First-principles data

formula & symmetry & system & theory & result \\
\hline
SrTeSe$_{3}$ & P2$_{1}$2$_{1}$2$_{1}$ & - & HSE & theoretical electronic band gap 1.2 eV \\
Co$_{3}$IrGe$_{6}$Te$_{2}$ & P1 & (001) surface, slab: large & BEEF-vdW, on RPBE's structures & adsorption energy ΔE_H calculated with the BEEF-vdW functional -0.12 eV; adsorption energy ΔE_S calculated with the BEEF-vdW functional -0.11 eV; ΔE_H* − ΔE_S* from BEEF-vdW -0.01 eV \\
Ti$_{5}$Al$_{11}$ & C2/m & (11$\bar{1}$) surface & r²SCAN & surface energy σ 1.4 J/m^2 \\
Hf4ZnC3Br & P21/m & (001) surface & r²SCAN & workfunction 3.6 eV \\